hydroxylated rutile-phase SnO$_2$(110) with 4.7 on-top OH and 4.7 bridging OH per square nanometre, O atom (in CH3O3S; bonded to S, and to Sn of the surface) of the adsorbed product of the step OH* + MeSO3H → O3SMe* + H2O, coverage 0.78 per nm² by r2SCAN ΔSCF on r2SCAN+rVV10 geometries (remark: not checked against measurements; the product may have lower forms) => core-level O 1s binding-energy shift (relative to O bonded to S in gaseous MeSO3H) -1.06 eV, initial-state part of the O 1s shift (relative to O bonded to S in gaseous MeSO3H) 0.60 eV, final-state (screening) part of the O 1s shift (relative to O bonded to S in gaseous MeSO3H) -1.66 eV
non-crystalline In–Ga–Zn oxide with [In]:[Ga]:[Zn] = 2:3:1, O atom (neighbours Ga at 1.87 Å (which has 4 O), Ga at 1.88 Å (4 O), In at 2.09 Å (4 O); 3.1 Å from the defect) at an O vacancy holding one H (charge +1; as H on metal; the missing O was bonded to 2 In and 2 Ga; nearest metals Ga at 1.9 Å, Ga at 2.4 Å, In at 2.4 Å, In at 2.8 Å and In at 3.4 Å) by r2SCAN ΔSCF (remark: not checked against measurements; a learned potential made the glass; without the cell's charged background, about 0.2 eV higher per unit of positive charge) => core-level O 1s binding-energy shift (relative to its element's mean in the defect-free film) 0.45 eV
non-crystalline In–Ga–Zn oxide with [In]:[Ga]:[Zn] = 1:3:6, O atom (neighbours Zn at 1.89 Å (which has 4 O), Zn at 1.91 Å (4 O), Ga at 2.15 Å (4 O), In at 2.44 Å (4 O); 3.12 Å from the defect) at an O vacancy holding one H (charge -1; as H on metal; the missing O was bonded to 1 In, 1 Ga and 2 Zn; nearest metals Zn at 1.9 Å, Zn at 2.0 Å, Ga at 2.0 Å, In at 2.2 Å and Zn at 2.8 Å) by LAK ΔSCF on r2SCAN geometries (remark: not checked against measurements; a learned potential made the glass; it may ionize in a larger cell; metals trap two of the electrons, and in HSE06 such forms are almost never as stable as charge +1; without the cell's charged background, about 0.2 eV higher per unit of positive charge) => core-level O 1s binding-energy shift (relative to its element's mean in the defect-free film) -1.34 eV
m-hafnia, W–La complex (W$_{Hf}$–La$_{Hf}$), charge +1, atom: O with 1 W at 1.89 Å and 2 Hf at 2.21 to 2.24 Å, 1.9 Å from the defect by r2SCAN ΔSCF (remark: such values missed their lab check) => core-level O 1s binding-energy shift (relative to the same site in the perfect crystal) 1.07 eV, core-level O 1s binding-energy shift (relative to the mean over O's sites in the perfect crystal) 0.83 eV, initial-state part of the O 1s shift (relative to the same site in the perfect crystal) 1.44 eV, final-state (screening) part of the O 1s shift (relative to the same site in the perfect crystal) -0.37 eV
monoclinic HfO2(010) between Mo(110) electrodes with 5.6 more O per nm², O atom (bonded to 1 Mo at 1.93 Å and 1 Hf at 1.98 Å with an angle of 111°; 2.4 Å from the defect's centre; 2.0 Å into the monoclinic HfO2(010) from the electrode's outer plane) at interstitial H (4.1 Å into the monoclinic HfO2(010) from the electrode's outer plane) in a stack by LAK ΔSCF on r2SCAN geometries (remark: atoms' shifts narrowly missed their lab check; one small model of the interface; includes a wider rearrangement of the stack; atoms move off their sites; the shift's zero is unsure by a few tenths of an eV) => core-level O 1s binding-energy shift (relative to the mean line 3 to 5.5 Å from the metal in the monoclinic HfO2(010) without the defect) -1.59 eV
a-Al$_2$O$_3$-coated a-InGaZn$_4$O$_7$, O atom (bonded to 2 Al at 1.74 to 1.76 Å and 1 Zn at 1.93 Å; bonded to the added Zn; 3.1 Å into the amorphous Al2O3 from the interface) at Zn on Al's site (charge -1; 2.1 Å into the amorphous Al2O3 from the interface) in a stack by r2SCAN ΔSCF on HSE06 geometries (remark: atoms' shifts narrowly missed their lab check; one small model of the interface) => core-level O 1s binding-energy shift (relative to the mean line inside the amorphous Al2O3 without the defect) -0.16 eV
amorphous In-Ga-Zn oxide (In:Ga:Zn = 3:1:2), O atom (neighbours Ga at 1.83 Å (which has 4 O), Zn at 1.90 Å (4 O), In at 2.15 Å (5 O); 3.08 Å from the defect) at interstitial H (charge -1; as H on metal; nearest metals Zn at 1.6 Å, Zn at 1.8 Å, Zn at 3.0 Å, Zn at 3.6 Å and Ga at 3.7 Å) by r2SCAN ΔSCF (remark: not checked against measurements; a learned potential made the glass; usually not the lowest form at this charge; includes a lasting rearrangement of the glass; without the cell's charged background, about 0.2 eV higher per unit of positive charge) => core-level O 1s binding-energy shift (relative to its element's mean in the defect-free film) 0.20 eV
A-lanthana, O–Y complex (O$_{i}$–Y$_{La}$), charge -2, on the O site with 4 La at 2.37 to 2.45 Å, atom: O with 4 La at 2.26 to 3.06 Å and 4 O at 2.69 to 2.85 Å, part of the defect by HSE06 ΔSCF on r2SCAN geometries (remark: such values missed their lab check) => core-level O 1s binding-energy shift (relative to the mean over O's sites in the perfect crystal) -0.73 eV
non-crystalline In–Ga–Zn oxide with [In]:[Ga]:[Zn] = 1:2:1, O atom (neighbours Ga at 1.89 Å (which has 4 O), Ga at 1.93 Å (4 O), Zn at 2.04 Å (4 O), Zn at 2.12 Å (4 O); 2.56 Å from the defect) at an O vacancy holding one H (charge +1; as H on metal; the missing O was bonded to 2 Ga and 1 Zn; nearest metals Ga at 1.7 Å, Zn at 2.2 Å, Ga at 2.9 Å, Ga at 3.0 Å and Zn at 3.3 Å) by r2SCAN ΔSCF (remark: not checked against measurements; a learned potential made the glass; includes a lasting rearrangement of the glass; without the cell's charged background, about 0.2 eV higher per unit of positive charge) => core-level O 1s binding-energy shift (relative to its element's mean in the defect-free film) 1.13 eV
non-crystalline In–Ga–Zn oxide with [In]:[Ga]:[Zn] = 3:1:1, O atom (neighbours Zn at 1.98 Å (which has 5 O), Zn at 2.08 Å (6 O), In at 2.14 Å (5 O), In at 2.18 Å (5 O)), defect-free, quenched sample 8 by LAK ΔSCF on r2SCAN geometries (remark: not checked against measurements; a learned potential made the glass) => core-level O 1s binding-energy shift (relative to its element's mean in the defect-free film) -0.33 eV
SiO2 on Si(111) (model 2), O atom (bonded to 1 Si at 1.55 Å; 0.0 Å from the defect's centre; 0.8 Å into the amorphous SiO2 from the interface) at an O dangling bond (backed by one Si) (charge -1; 0.8 Å into the amorphous SiO2 from the interface) in a stack by r2SCAN ΔSCF on HSE06 geometries (remark: atoms' shifts narrowly missed their lab check; one small model of the interface) => core-level O 1s binding-energy shift (relative to the mean line inside the amorphous SiO2 without the defect) -5.38 eV
a-SiO$_2$-coated a-InGaZnO$_4$, O atom (bonded to 2 Ga at 1.81 to 1.82 Å with an angle of 151°; 1.9 Å from the defect's centre; 3.9 Å into the amorphous InGaZnO4 from the interface) at a Ga vacancy with added 2 H (charge -1; 2.4 Å into the amorphous InGaZnO4 from the interface) in a stack by r2SCAN ΔSCF on HSE06 geometries (remark: atoms' shifts narrowly missed their lab check; one small model of the interface; includes a wider rearrangement of the stack; atoms move off their sites) => core-level O 1s binding-energy shift (relative to the same atom without the defect) -1.02 eV
alpha-aluminum oxide in R$\bar{3}$c, La–C complex (La$_{Al}$–C$_{O}$), charge 0, atom: O with 1 C at 1.71 Å and 4 Al at 1.83 to 2.20 Å, 1.7 Å from the defect by PBEsol ΔSCF on r2SCAN geometries (remark: such values missed their lab check) => core-level O 1s binding-energy shift (relative to the perfect crystal) 0.40 eV
monoclinic HfO$_2$(001)/amorphous SiO$_2$ stack, O atom (bonded to 2 Si at 1.58 to 1.69 Å with an angle of 123°; 2.4 Å from the defect's centre; 6.1 Å into the amorphous SiO2 from the interface) at an O vacancy (charge +2; 4.9 Å into the amorphous SiO2 from the interface) in a stack by HSE06 ΔSCF (remark: atoms' shifts narrowly missed their lab check; one small model of the interface; includes this model's interface dipole) => core-level O 1s binding-energy shift (relative to the mean line inside the monoclinic HfO2 without the defect) 4.72 eV
a-HfO$_2$-coated a-In$_2$O$_3$, O atom (bonded to 1 N at 1.31 Å and 2 In at 2.26 to 2.34 Å; bonded to the added N; 1.7 Å into the amorphous In2O3 from the interface) at an O vacancy with 2 N in place of 2 O beside it (charge +5; spin moment 1 μB; 0.7 Å into the amorphous In2O3 from the interface) in a stack by r2SCAN ΔSCF on HSE06 geometries (remark: atoms' shifts narrowly missed their lab check; one small model of the interface; the mean of any spin-split line; includes a wider rearrangement of the stack; an unsure alignment; atoms move off their sites; the defect has rebonded away from its first site) => core-level O 1s binding-energy shift (relative to the same atom without the defect) 1.89 eV
amorphous Ga-Zn oxide (Ga:Zn = 5:1), O atom (neighbours Ga at 1.82 Å (which has 4 O), Zn at 1.91 Å (4 O), Ga at 1.92 Å (5 O)), defect-free, quenched sample 4 by r2SCAN ΔSCF (remark: not checked against measurements; a learned potential made the glass) => core-level O 1s binding-energy shift (relative to its element's mean in the defect-free film) -0.43 eV
a-ZrO$_2$-coated a-Al$_2$O$_3$, O atom (bonded to 3 Zr at 2.00 to 2.14 Å; 2.8 Å from the defect's centre; 4.2 Å into the amorphous ZrO2 from the interface) at an O vacancy (charge 0; 5.6 Å into the amorphous ZrO2 from the interface) in a stack by PBEsol ΔSCF on HSE06 geometries (remark: atoms' shifts narrowly missed their lab check; one small model of the interface) => core-level O 1s binding-energy shift (relative to the same atom without the defect) -0.05 eV, initial-state part of the O 1s shift (relative to the same atom without the defect) 0.05 eV, final-state (screening) part of the O 1s shift (relative to the same atom without the defect) -0.10 eV
amorphous In-Ga oxide (In:Ga = 1:1), hydroxyl's O at interstitial H (charge -1; with two electrons trapped on metals) by r2SCAN ΔSCF (remark: a learned potential made the glass; without the cell's charged background, about 0.2 eV higher per unit of positive charge; some sites may ionize in a larger cell; some sites aren't minima in HSE06; most sites include a lasting rearrangement of the glass; most sites are probably less stable than at charge +1) => core-level O 1s binding-energy shift (relative to its element's mean in the defect-free film, mean over 32 sites) 1.02 eV, core-level O 1s binding-energy shift (relative to its element's mean in the defect-free film, lowest of 32 sites) 0.13 eV, core-level O 1s binding-energy shift (relative to its element's mean in the defect-free film, highest of 32 sites) 2.22 eV, core-level O 1s binding-energy shift (relative to its element's mean in the defect-free film, mean over the 3 sites where it's bonded to 2 Ga) 1.33 eV, core-level O 1s binding-energy shift (relative to its element's mean in the defect-free film, mean over the 9 sites where it's bonded to 2 In and 1 Ga) 1.16 eV, core-level O 1s binding-energy shift (relative to its element's mean in the defect-free film, mean over the 7 sites where it's bonded to 3 In) 1.02 eV
amorphous oxide of In and Ga in the atomic ratio 2:1, O atom (neighbours Ga at 1.93 Å (which has 5 O), In at 2.08 Å (5 O), Ga at 2.21 Å (4 O), In at 2.40 Å (6 O); 3.01 Å from the defect) at interstitial H (charge -1; as H on metal; nearest metals Ga at 1.6 Å, In at 2.1 Å, Ga at 3.0 Å, Ga at 3.1 Å and Ga at 3.4 Å) by r2SCAN ΔSCF (remark: not checked against measurements; a learned potential made the glass; usually not the lowest form at this charge; without the cell's charged background, about 0.2 eV higher per unit of positive charge) => core-level O 1s binding-energy shift (relative to its element's mean in the defect-free film) -0.36 eV
amorphous Ga-Zn oxide (Ga:Zn = 2:1), O atom (neighbours Ga at 1.84 Å (which has 4 O), Ga at 1.84 Å (5 O), Zn at 2.05 Å (4 O)), defect-free, quenched sample 5 by LAK ΔSCF on r2SCAN geometries (remark: not checked against measurements; a learned potential made the glass) => core-level O 1s binding-energy shift (relative to its element's mean in the defect-free film) 0.05 eV
Al$_2$O$_3$/Si(001), O atom (bonded to 3 Al at 1.73 to 2.03 Å; 3.3 Å from the defect's centre; 2.5 Å into the amorphous Al2O3 from the interface) at a Si dangling bond (backed by two Si and one O) (charge -1; 0.6 Å into the Si from the interface) in a stack by HSE06 ΔSCF (remark: atoms' shifts narrowly missed their lab check; one small model of the interface) => core-level O 1s binding-energy shift (relative to the same atom without the defect) -0.37 eV
a-Al$_2$O$_3$-coated a-InGa$_3$Zn$_2$O$_8$, O atom (bonded to 1 H at 0.97 Å, 1 Al at 1.81 Å, 1 Ga at 2.13 Å and 1 Zn at 2.22 Å; bonded to the added H; 0.3 Å into the amorphous InGa3Zn2O8 from the interface) at interstitial H (charge +1; 0.9 Å into the amorphous InGa3Zn2O8 from the interface) in a stack by HSE06 ΔSCF (remark: atoms' shifts narrowly missed their lab check; one small model of the interface) => core-level O 1s binding-energy shift (relative to the mean line inside the amorphous InGa3Zn2O8 without the defect) 1.98 eV
amorphous In-Ga-Zn oxide (In:Ga:Zn = 2:1:3), O atom (of a hydroxyl; neighbours Zn at 2.05 Å (which has 5 O), Zn at 2.09 Å (5 O), In at 2.27 Å (6 O); H at 1.014 Å; 1.01 Å from the defect) at interstitial H (charge -1; as a hydroxyl; nearest metals Zn at 2.2 Å, In at 2.4 Å, In at 2.6 Å, Zn at 2.7 Å and Zn at 2.8 Å) by HSE06 ΔSCF on r2SCAN geometries (remark: a learned potential made the glass; it may ionize in a larger cell; metals trap two of the electrons, and in HSE06 such forms are almost never as stable as charge +1; without the cell's charged background, about 0.2 eV higher per unit of positive charge) => core-level O 1s binding-energy shift (relative to its element's mean in the defect-free film) 0.76 eV
SiO$_2$/GaN stack with interfaces on the polar GaN faces, O atom (bonded to 1 Si at 1.66 Å and 2 Ga at 1.93 to 2.02 Å; 2.9 Å from the defect's centre; 0.6 Å into the amorphous SiO2 from the interface at the Ga face (0001) of GaN) at an N vacancy with added F (charge +2; 1.4 Å into the GaN from the interface at the Ga face (0001) of GaN) in a stack by r2SCAN ΔSCF on HSE06 geometries (remark: atoms' shifts narrowly missed their lab check; one small model of the interface) => core-level O 1s binding-energy shift (relative to the same atom without the defect) 1.38 eV
amorphous Al2O3 on amorphous SiO2, O atom (bonded to 1 Si at 1.69 Å and 2 Al at 1.85 to 1.94 Å; 4.7 Å from the defect's centre; 0.8 Å into the amorphous Al2O3 from the interface) at an O vacancy (charge +1; spin moment 1 μB; 2.6 Å into the amorphous Al2O3 from the interface) in a stack by PBEsol ΔSCF on HSE06 geometries (remark: atoms' shifts narrowly missed their lab check; one small model of the interface; the mean of any spin-split line) => core-level O 1s binding-energy shift (relative to the mean line inside the amorphous Al2O3 without the defect) 1.70 eV
a-Al$_2$O$_3$-coated a-InGaZnO$_4$, O atom (bonded to 1 N at 1.29 Å and 1 In at 2.21 Å with an angle of 122°; bonded to the added N; 4.1 Å into the amorphous InGaZnO4 from the interface) at an O vacancy with added N (charge +4; spin moment 1 μB; 3.4 Å into the amorphous InGaZnO4 from the interface) in a stack by HSE06 ΔSCF (remark: atoms' shifts narrowly missed their lab check; one small model of the interface; the mean of any spin-split line; includes a wider rearrangement of the stack; an unsure alignment; atoms move off their sites; the defect has rebonded away from its first site) => core-level O 1s binding-energy shift (relative to the mean line inside the amorphous InGaZnO4 without the defect) 3.11 eV
amorphous oxide of In and Ga in the atomic ratio 1:2, O atom (of a hydroxyl; neighbours Ga at 1.91 Å (which has 5 O), Ga at 2.07 Å (5 O), In at 2.31 Å (6 O); H at 1.003 Å; 1.0 Å from the defect) at interstitial H (charge +1; as a hydroxyl; nearest metals Ga at 2.3 Å, Ga at 2.5 Å, Ga at 2.6 Å, In at 2.8 Å and In at 2.9 Å) by HSE06 ΔSCF on r2SCAN geometries (remark: a learned potential made the glass; without the cell's charged background, about 0.2 eV higher per unit of positive charge) => core-level O 1s binding-energy shift (relative to its element's mean in the defect-free film) 1.64 eV
non-crystalline In–Ga–Zn oxide with [In]:[Ga]:[Zn] = 10:1:1, O atom (neighbours Zn at 2.12 Å (which has 4 O), In at 2.15 Å (5 O), In at 2.15 Å (6 O), In at 2.18 Å (5 O)), defect-free, quenched sample 7 by HSE06 ΔSCF on r2SCAN geometries (remark: not checked against measurements; a learned potential made the glass) => core-level O 1s binding-energy shift (relative to its element's mean in the defect-free film) 0.33 eV
SiO$_2$/4H-SiC (polar faces), O atom (bonded to 2 Si at 1.64 Å with an angle of 123°; 2.6 Å from the defect's centre; 1.7 Å into the amorphous SiO2 from the interface at the C face (000-1) of 4H-SiC) at an O vacancy (charge 0; 4.3 Å into the amorphous SiO2 from the interface at the C face (000-1) of 4H-SiC) in a stack by PBEsol ΔSCF on HSE06 geometries (remark: atoms' shifts narrowly missed their lab check; one small model of the interface) => core-level O 1s binding-energy shift (relative to the same atom without the defect) 0.13 eV, initial-state part of the O 1s shift (relative to the same atom without the defect) 0.23 eV, final-state (screening) part of the O 1s shift (relative to the same atom without the defect) -0.10 eV
non-crystalline In–Ga–Zn oxide with [In]:[Ga]:[Zn] = 2:1:2, O atom (neighbours Ga at 1.84 Å (which has 4 O), Zn at 1.99 Å (3 O), In at 2.14 Å (5 O); 2.62 Å from the defect) at an O vacancy with one H 2.3 Å away (charge -1; as H on metal; the missing O was bonded to 2 In and 1 Zn; the metals nearest to the vacant site are In at 1.6 Å, In at 1.8 Å, Zn at 2.3 Å, Zn at 2.8 Å and Zn at 3.3 Å) by r2SCAN ΔSCF (remark: not checked against measurements; a learned potential made the glass; metals trap two of the electrons, and in HSE06 such forms are almost never as stable as charge +1; without the cell's charged background, about 0.2 eV higher per unit of positive charge) => core-level O 1s binding-energy shift (relative to its element's mean in the defect-free film) -0.15 eV
bare β-Si$_3$N$_4$ (0001) surface, O atom (bonded to H and C, and to Si of the surface; donating an H bond to O) of intact adsorbed hexafluoroacetylacetone (enol), coverage 0.67 per nm² by r2SCAN ΔSCF on r2SCAN+rVV10 geometries (remark: not checked against measurements; the surface is metastable, as it has a lower form; at best metastable, as a reacted form is lower) => core-level O 1s binding-energy shift (relative to O bonded to H and C in gaseous Hhfac) -0.39 eV, initial-state part of the O 1s shift (relative to O bonded to H and C in gaseous Hhfac) 1.19 eV, final-state (screening) part of the O 1s shift (relative to O bonded to H and C in gaseous Hhfac) -1.58 eV
α-cristobalite SiO2(101) with 4.9 single silanols per nm², O atom (in C4H13N2O3Si; bonded to H and O; accepting an H bond from O, donating an H bond to O) of the adsorbed product of the step O-SiH(NMe2)2* + O3 → O-SiH(NMe2)(NMeCH2-OOOH)* (earlier: SiH(NMe2)3 binds at O-H and loses NMe2 as HNMe2), coverage 0.61 per nm² by r2SCAN ΔSCF on r2SCAN+rVV10 geometries (remark: not checked against measurements; the product may have lower forms; less sure, as electrons probably drifted into a level that the hole pulls down) => core-level O 1s binding-energy shift (relative to O bonded to O in gaseous O3) -2.36 eV, final-state (screening) part of the O 1s shift (relative to O bonded to O in gaseous O3) -1.56 eV